We ran DFT-PBEsol on CaZn2Ga4 in I4/mmm and found that its volume is 18.0 Å³/atom.
We ran DFT-PBEsol on Ni₆SbAs in Cmmm and found that its formation energy is -0.15 eV/atom.
We ran DFT-PBEsol on TaCu₂Ga₃ in P4/mmm and found that its resistivity times mean free path, ρλ (along c) is 9.996 10⁻¹⁶ Ω m².
When Cs₂PdTe₂ in Immm is calculated with mBEEF, the calculated smallest direct gap is 1.744 eV.
When Cs₂AgCl₇ in I4/mmm is calculated with MACE-MPA-0 (machine-learned potential), the bulk modulus is 12 GPa.
When AgCu₃Pt₂ in P3m1 is calculated with DFT-r2SCAN, the volume is 13.9 Å³/atom.
We ran DFT-PBEsol on Mo₃Rh₂Cu₃ in P-4m2 and found that its elastic constant C33 is 324.7 GPa, its elastic constant C44 is 104.7 GPa, its Poisson's ratio (Hill average) is 0.357, its longitudinal speed of sound in a polycrystal is 5.670 km/s, its transverse speed of sound in a polycrystal is 2.674 km/s and its elastic Debye temperature is 376.4 K.
When In2GaAlSe4 in C2 is calculated with MVS, the calculated band gap is 1.58 eV.
We ran PBEsol+DMFT on TlCdRhBr6 in P312 and found that its largest lasting moment of a d shell in the paramagnet is 0.000 μB and its largest instantaneous moment of a d shell is 1.127 μB.
We ran EAM (force field) on CoPdNi₂ in R3m (under biaxial strain of +1.2% in the (0001) plane) and found that its energy relative to the unstrained cell is 3.029 meV/atom and its mean in-plane stress, positive in tension is 3.199 GPa.
When Al₆P₅As in P-4m2 is calculated with PET-OMAD-S (machine-learned potential), the lowest optical phonon at the zone centre (negative if imaginary) is 73.97 cm⁻¹, the mean lattice thermal conductivity at 300 K is 41.29 W/(m K), the lattice thermal conductivity across the c axis at 300 K is 46.60 W/(m K), the lattice thermal conductivity along the c axis at 300 K is 30.68 W/(m K) and the mean lattice thermal conductivity at 300 K with a single isotope of each element is 41.29 W/(m K).
When MgAs3P in Pc is calculated with DFT-HSE06, the mean distance from P to its 2 nearest neighbours is 2.309 Å and the mean distance from As to its 2 nearest neighbours is 2.372 Å.
When GaAl₃Sb₂As₂ in Pmm2 is calculated with r2SCAN+D4, the formation energy is -0.36 eV/atom.
When TaRuRhCu in Pmmm is calculated with DFT-r2SCAN, the formation energy is -0.32 eV/atom.
When SnSi₅ in P3m1 (under biaxial strain of -1.5% in the (0001) plane) is calculated with MACE-MPA-0 (machine-learned potential), the volume is 22.4 Å³/atom.
When As₂O₂Se in I4/mmm is calculated with optB88-vdW, the volume is 15.3 Å³/atom.
When BeZnTe₂ in Pmc2₁ is calculated with DFT-PBEsol, the electron effective mass is 0.31 m_e.
When Zn₄InGaO₇ in P6₃/mmc (under uniaxial strain of +2% in the [1-100] direction) is calculated with DFT-r2SCAN, the static dielectric constant is 10.3.
When RuAl₅ in P-3m1 is calculated with DFT-r2SCAN, the volume is 15.4 Å³/atom.
We ran r2SCAN+SOC on La₂AuSi in Pmmm and found that its volume is 26.0 Å³/atom.
We ran DFT-r2SCAN on Li₂AuCuTe₂ in P-6m2 and found that its density is 6.548 g/cm³, its mean distance to the nearest neighbour is 2.810 Å, its lattice constant a is 4.511 Å, its lattice constant c is 7.621 Å and its mean distance from the Li site to its 12 nearest neighbours is 3.227 Å.
When Al₂BP₃ in I-4m2 is calculated with PET-OMAD-S (machine-learned potential), the mean lattice thermal conductivity at 300 K is 48.58 W/(m K), the lattice thermal conductivity across the c axis at 300 K is 53.58 W/(m K) and the mean lattice thermal conductivity at 300 K with a single isotope of each element is 48.95 W/(m K).
When LaIn in Imma is calculated with optB88-vdW, the volume is 30.9 Å³/atom.
When Hf₂SnS₃Te₃ in P3m1 is calculated with DFT-r2SCAN, the density of states within about 0.2 eV of the Fermi level is 0.202 states/eV per atom.
We ran MS-PBEl on Zr2RuRh in Fm-3m and found that its formation energy is -0.73 eV/atom.
We ran DFT-PBEsol on thallium hexafluoroantimonate (TlSbF₆) in C2/m and found that its volume is 25.0 Å³/atom.
We ran DFT-PBEsol on SrCa₂N₂ in P-3m1 and found that its formation energy is -0.78 eV/atom.
We ran mBEEF on BiMoN₃ in Cmcm (remark: doubtful) and found that its hole mass (harmonic mean over directions) is 1.168 m_e.
We ran DFT-r2SCAN on Zr2CoSi2 in C2/m (+1.6% uniaxial strain along [010]) and found that its lattice constant a is 9.859 Å, its lattice constant b is 3.932 Å, its lattice constant c is 9.405 Å, its density is 6.179 g/cm³, its mean distance to the nearest neighbour is 2.469 Å and its shortest distance from Co to its first shell of neighbours is 2.270 Å.
When MoRh2 in Immm is calculated with rev-vdW-DF2, the volume is 14.4 Å³/atom.
When ZnHOF in Pmn2₁ is calculated with DD-r2SCANH, the calculated band gap is 7.06 eV. When ZnHOF (Pna21) is measured, the optical gap is 3.6 eV (298 K, direct transition assumed, UV-Vis Tauc plot).
When IrIn6 in P4/mmm (-3% biaxial strain in the (110) plane) is calculated with DFT-PBEsol, the lowest optical phonon at the zone centre (negative if imaginary) is 37.27 cm⁻¹.